Simulation summary

crystal & space group & system & method & remark & maximum zone-center phonon frequency (no LO-TO splitting) [cm⁻¹] & measured \\
\hline
CaNiAgSi2 & I-4m2 & on the lattice of CaNiCuSi2 & r²SCAN & without LO-TO splitting & 482 & - \\
beryllium monoxide & P6$_{3}$/m, no. 176 & - & PET-OMAD-S (machine-learned potential) & without LO-TO splitting & 1039 & BeO (bromellite, P63mc): highest zone-centre phonon 1097 cm⁻¹ (Raman) \\